First-principles data

With GGA-PBEsol, we obtain for MgTiO3 (R32) (R32 order with 12% unlike pairs) a directionally averaged hole effective mass (harmonic mean) of 1.609 m0 and a relative energy vs. the R-3 ordering with 25% heteroatomic pairs of 179.5 meV atom⁻¹.
Calculations on hexagonal SnTa2 (P6_3/mmc, #194) with GGA-PBEsol yield a D(E) averaged from about 0.2 eV below to about 0.2 eV above E_F of 0.804 states/eV per atom.
Calculations on rhombohedral In4TlI5 (R-3m, #166) with PET-OMat-S (machine-learned potential) yield a Voigt–Reuss–Hill shear modulus of 4.96 GPa, a Hill-averaged Young's modulus of 13.24 GPa, an elastic stiffness coefficient c11 of 19.98 GPa, an elastic stiffness coefficient c12 of 7.97 GPa, an elastic stiffness coefficient c13 of 11.97 GPa and an elastic stiffness coefficient c33 of 16.13 GPa.
With SevenNet-0 (machine-learned potential), we obtain for trigonal In2CuAg2Ni (P3m1, #156) an average volume per atom of 17 Å^3/atom.
With GGA-PBEsol, we obtain for trigonal ZrSrTeO6 (P312, #149) (at 3 gigapascals) an effective mass of electrons of 0.55 m0.
With GGA-PBEsol, we obtain for trigonal Ni3PtCo2 (P3m1, #156) (-2.4% equibiaxial strain in (0001)) a magnetization M of 0.9 Bohr magnetons per atom.
Calculations on cubic HgSrKSb (P-43m, #215) with r²SCAN yield a directionally averaged hole effective mass (harmonic mean) of 0.427 m0, a Voigt–Reuss–Hill shear modulus of 17.07 GPa, a Hill-averaged Young's modulus of 41.28 GPa, an elastic stiffness coefficient c11 of 46.77 GPa and an elastic stiffness coefficient c12 of 12.12 GPa.
With GGA-PBEsol, we obtain for rhombohedral BeMgLi2N2 (R3m, #160) an average volume per atom of 9 Å^3/atom.
Calculations on monoclinic Zn2SnSeS2 (C2/m, #12) with vdW-DF2 yield a computed lowest direct band-gap energy E_dir of 0.290 eV.
With r²SCAN, we obtain for tetragonal Al3NiMn2 (P4/mmm, #123) a magnetization M of 0.9 Bohr magnetons per atom.
Calculations on rhombohedral Mg7S5Se2 (R-3m, #166) with HSE yield a computed lowest direct band-gap energy E_dir of 3.837 eV.
Calculations on orthorhombic AlTiO3 (Pnma, #62) with SOGGA (remark: doubtful: it includes the strain energy of another functional's geometry) yield an enthalpy of formation of -2.9 eV/atom.
With vdW-DF-cx, we obtain for Sr3HfTiO7 (I4mm) a computed band gap of 1.8 eV.
With EAM (force field), we obtain for tetragonal Mo4W5 (I4/mmm, #139) (uniaxial [110] strain of +1.5%) an energy difference ΔE with respect to the unstrained lattice of 4.009 meV atom⁻¹ and a σ_uniaxial (tensile > 0) of 5.423 GPa.
Calculations on tetragonal Zn2MnCaBaAs2O2 (I4mm, #107) with PBEsol+DMFT yield a maximum long-time d-shell magnetic moment in the paramagnetic phase of 4.632 μ_B and a maximum equal-time d-shell moment of 4.668 μ_B.
With GGA-PBEsol, we obtain for tetragonal SnTiO4 (I-4m2, #119) a computed lowest direct band-gap energy E_dir of 2.736 eV.